DFT results

Task: estimate the r2SCAN+rVV10 result for hexagonal Ti2AlC(0001)/orthorhombic InGaN2(100) [wurtzite (11-20)].
Answer: shortest distance across the interface 1.93 Å and interfacial dipole 1.07 eV

Q: What does r2SCAN+rVV10 give for rhombohedral SrSn2As2(0001)/trigonal MgI2(0001) (remark: this method failed a lab check: work of separation)?
A: The work of separation per unit area is 0.226 J/m2.

Q: What does r2SCAN+rVV10 give for hexagonal BeO(0001)A/hexagonal MoS2(0001)?
A: The work of separation per unit area is 0.377 J/m2, the shortest distance across the interface is 2.97 Å and the interfacial dipole is 0.0731 eV.

Task: estimate the r2SCAN+rVV10 with HSE06 band edges result for a cubic BaTe(100)/hexagonal CdS(11-20) heterostructure.
Answer: valence band offset ΔEv (positive if lower in CdS) 0.403 eV and conduction band offset ΔEc (positive if lower in CdS) 0.256 eV

Q: What does r2SCAN+rVV10 give for cubic RbCaF3(100)/trigonal B2O3(01-11)?
A: The work of separation per unit area is 0.855 J/m2, the shortest distance across the interface is 1.44 Å and the interfacial dipole is -1.73 eV.

Task: estimate the r2SCAN+rVV10 with HSE06 band edges result for P42/mnm MgF2(110) on Pnma SrY2O4(100).
Answer: valence band offset ΔEv (positive if lower in SrY2O4) -5.11 eV and conduction band offset ΔEc (positive if lower in SrY2O4) -0.783 eV

Task: estimate the r2SCAN+rVV10 result for Ga7 Hg4 In1 O16 [R-3m, rhombohedral].
Answer: energy above the convex hull of competing phases 38 meV/atom

Task: estimate the r2SCAN+rVV10 with HSE06 band edges result for a ZrSeS/MoSSe van der Waals heterostructure.
Answer: conduction band offset ΔEc (positive if lower in MoSSe) -1.19 eV

Task: estimate the r2SCAN+rVV10 with HSE06 band edges result for a rhombohedral CaSnF6(01-12)/6H SiC(0001)A heterostructure, fit 2.
Answer: valence band offset ΔEv (positive if lower in SiC) -5.33 eV and conduction band offset ΔEc (positive if lower in SiC) -0.275 eV

Q: What does r2SCAN+rVV10 with HSE06 band edges give for a cubic RbCl(100)/trigonal GeO2(10-11) heterostructure?
A: The valence band offset ΔEv (positive if lower in GeO2) is 1.53 eV and the conduction band offset ΔEc (positive if lower in GeO2) is 2.39 eV.

Q: What does r2SCAN+rVV10 give for Pnma K2SO4(100) on Pbam Ca2SnO4(010)?
A: The work of separation per unit area is 0.873 J/m2, the shortest distance across the interface is 2.44 Å and the interfacial dipole is -1.07 eV.

Task: estimate the r2SCAN+rVV10 with HSE06 band edges result for P21/m MoTe2(001) on I41/amd YPO4(100) (remark: this method failed a lab check: a barrier's change between two metals on one substrate).
Answer: Ec − EF at the interface 4.13 eV and EF − Ev at the interface 3.75 eV

Task: estimate the PBEsol result for C1 Co3 Ga1 [Pm-3m, cubic].
Answer: bulk modulus K 256 GPa

Task: estimate the r2SCAN result for Mg2 Si2 Th1 [P4/mmm, tetragonal].
Answer: average volume per atom 20.7 Å^3/atom

Q: What does r2SCAN+rVV10 with HSE06 band edges give for α-Al(111)/rhombohedral B(10-11), fit 2 (remark: this method failed a lab check: a barrier's change between two metals on one substrate)?
A: The Ec − EF at the interface is 1.53 eV and the EF − Ev at the interface is 0.525 eV.

Q: What does r2SCAN+rVV10 with HSE06 band edges give for a CsCl-type TlCl(100)/hexagonal BeO(10-10) heterostructure?
A: The valence band offset ΔEv (positive if lower in BeO) is 3.29 eV and the conduction band offset ΔEc (positive if lower in BeO) is -4.04 eV.